Calculated properties

formula	symmetry	system	theory	remark	result
Mn3Fe3Co2Ni2	P4mm	-	DFT (PBEsol)	doubtful	a-axis lattice constant 2.435 Å; unit-cell edge length c 17.53 Å; ρ 9.068 g/cm^3; mean nearest-neighbour (NN) spacing 2.434 Å; smallest first-neighbour distance of nickel 2.435 Å; maximum first-shell bond length around nickel 2.495 Å
In3Al2P4Sb	R3m	-	r2SCAN+D3(BJ)	-	electron band mass 0.12 m0
TiCu2Ga5	I4/mmm	(001) plane strained biaxially by +0.5%	r2SCAN meta-GGA	-	a-axis lattice constant 3.853 Å; unit-cell edge length c 15.53 Å; ρ 7.543 g/cm^3; mean nearest-neighbour (NN) spacing 2.624 Å; smallest first-neighbour distance of copper 2.591 Å; maximum first-shell bond length around copper 2.726 Å
Pb2OPo	P4/nmm	-	mBJ	-	hole effective mass (harmonic mean over directions) 0.236 m0
C13H11Br2N2Sb	Cm	(001) plane strained biaxially by +2%	r2SCAN meta-GGA	doubtful	hole effective mass (harmonic mean over directions) 7.081 m0
TiMnV4Mo2	Pmmn	(001) plane strained biaxially by -2.4%	DFT (PBEsol)	-	DOS within ~0.4 eV of E_F 1.062 states/eV per atom; strain energy 13.24 meV atom⁻¹; half-trace of the in-plane stress tensor (compression negative) -6.648 GPa
Ca2PtO4	Cmmm	under 12 GPa pressure	HSE06 hybrid DFT	-	electron band mass 0.96 m0
IrNiFe2Ag3	Cm	-	HSE12	-	computed band gap 0.00 eV
Cd2Pd6B	Fm-3m	-	PET-MAD-S 1.6 (machine-learned potential)	-	polycrystalline P-wave velocity 4.473 km s⁻¹; S-wave velocity of the polycrystalline material 2.205 km s⁻¹; Θ_D (elastic) 298.8 K
BaAu2	Cmmm	-	r2SCAN+SOC	-	DOS within ~0.4 eV of E_F 0.395 states/eV per atom
C4H6O2	P2_1/c	-	DD-RSH-CAM	-	computed lowest direct bandgap 7.138 eV
CoCu5	P2/m	at the lattice parameters of AlCu5	r2SCAN meta-GGA	-	DOS within ~0.2 eV of E_F 0.386 states/eV per atom; spin polarization around the Fermi energy -27.26 %; Voigt–Reuss–Hill shear modulus 47.07 GPa; E_Hill 126.2 GPa; highest spin magnetic moment among all atomic sites 1.885 Bohr magnetons; VRH Poisson's ratio 0.341
FePb4	P4/mcc	-	WC	-	spin polarization around the Fermi energy -28.96 %; highest spin magnetic moment among all atomic sites 2.461 Bohr magnetons
InZnBi	Cm	-	HSE06 hybrid DFT	-	computed band gap 0.00 eV
Nb2CoIrNi8	P-4m2	-1.6% strain applied along the [100] axis	r2SCAN meta-GGA	-	DOS within ~0.4 eV of E_F 0.740 states/eV per atom; spin polarization around the Fermi energy -22.56 %; highest spin magnetic moment among all atomic sites 1.814 Bohr magnetons
Ca2Au10AlGa	P-4m2	-	DFT (PBEsol)	doubtful	RI at 193 nm 1.418